Compound	Space group	Case	experiment	Functional	Remark	Result
Mo2Re2S5Te2Se	Pm	-	-	r2SCAN+D3(BJ)	-	mean density of states in a window of roughly ±0.4 eV centred on E_F 0.383 states/eV per atom; formation energy referenced to the Pm phases of Mo2Re2S5Te3 and Mo2Re2S5Se3 -6.922 meV per atom
Ga8P6AsSb	Amm2	-	-	PBEsol	-	modulus of rigidity (Hill average) 47.80 GPa; VRH Young's modulus 118.8 GPa; polycrystalline Poisson's ratio ν (Hill average) 0.243; H_V (empirical estimate) 7.218 GPa
Ni2SbTe3	P-3m1	Mn substituting for Ni (next to 6 Te), 1 in 12	-	PBEsol	-	mean density of states in a window of roughly ±0.4 eV centred on E_F 0.526 states/eV per atom; spin polarization around the Fermi energy -5.46 %; total spin magnetic moment of the cell 2.798 μ_B; max. atomic spin moment m_s 2.992 μ_B
rhombohedral lithium strontium arsenide (Li4SrAs2)	R-3m, #166	-	-	r2SCAN	-	cell length a 4.401 angstrom; lattice constant c 24.05 angstrom
rhombohedral barium gold silicide (BaAu3Si)	R3m, #160	(11-20) surface plane, 6.8 Å film	-	PET-OMAD-S (machine-learned potential)	doubtful: the cells may differ in a second way, such as a distortion that only some of them made, so their differences needn't come from the stated change	specific surface energy 0.80 J/m²
tetragonal intermetallic Co5Pt4(100) surface	I4/mmm, #139	7.8 Å film	-	PBEsol	-	E_vac − E_F 4.82 eV
orthorhombic zirconium palladium silicide (ZrPd2Si2)	Cmc2_1, #36	neutral palladium-on-silicon antisite (Pd_Si) (5-fold site), 30-atom cell, from the pure elements	-	r2SCAN+D3(BJ)-ATM	-	defect formation enthalpy ΔH_f 1.71 eV
tetragonal intermetallic AuCu4Zn4	I4/mmm, #139	-	-	SevenNet-l3i5 (machine-learned potential)	-	formation energy per atom -0.11 eV/atom
ZnS	P3m1	Si substituting for S (site 6 of 8), 1 in 24	undoped ZnS (phase not stated): band gap = 3.66 eV (300 K)	r2SCAN	-	calculated widest gap in the density of states around E_F 1.081 eV; calculated energy separation between the highest filled and lowest empty states 0.239 eV
intermetallic Y6MnSn2	-	(10-10) slab, about 14 Å thick (on the ordered crystal's own axes), with Ge for the outermost Sn	-	HSE12	-	E_vac − E_F 2.69 eV
tetragonal sodium lithium beryllium antimonide (NaLi3Be4Sb4)	I4mm, #107	-	-	PET-OMAD-S (machine-learned potential)	-	modulus of rigidity (Hill average) 19.35 GPa; VRH Young's modulus 50.28 GPa; maximum phonon frequency at Γ (simulation cell) 476.5 cm^-1; formation energy referenced to the P4/nmm phases of NaBeSb and LiBeSb 16.52 meV per atom; polycrystalline Poisson's ratio ν (Hill average) 0.299
TlCr5Se8	C2/m	neutral Se-on-Cr antisite (site 1 of 3), 28-atom cell, from the pure elements	-	r2SCAN+rVV10	doubtful: it includes the strain energy of another functional's geometry	defect formation enthalpy ΔH_f 3.48 eV
Co	-	(0001) slab, about 10 Å thick, with Rh for the outermost Co	-	PBEsol	-	⟨d_NN⟩ 2.441 angstrom; thickness between the outermost atoms 8.204 angstrom; substituent–host nearest-neighbor distance in the film 2.551 angstrom
hexagonal lithium tantalum oxide (LiTaO2)	P6_3/mmc, #194	-	-	SevenNet-0 (machine-learned potential)	-	bulk modulus B 163 GPa
monoclinic intermetallic W2Pt4Ni3	C2/m, #12	-	-	HSE06	doubtful: it includes the strain energy of another functional's geometry	formation energy per atom -0.25 eV/atom
hexagonal intermetallic Mn3Sn	P6_3/mmc, #194	-	-	PET-OMat-S (machine-learned potential)	-	atomic volume 13.1 Å^3/atom